{"formula": "4H-silicon carbide", "case": "Mg substituting for Si adjacent to Si on the C site, 4H polytype, charge -1, spin 1/2, on the quasi-cubic site of C and the quasi-cubic site of Si, about C3v symmetry, nucleus: Mg with 4 C at 2.03 to 2.41 Å and 4 Si at 2.40 to 2.64 Å, part of the defect, 2.4 Å from the atom with the most spin", "xc": "HSE", "remark": "the isotropic part lacks core polarization", "²⁵Mg A-tensor eigenvalue closest to zero [MHz]": -1.94, "principal value of A(²⁵Mg) with the second-largest magnitude [MHz]": 6.06, "largest-magnitude ²⁵Mg A-tensor eigenvalue [MHz]": 6.06}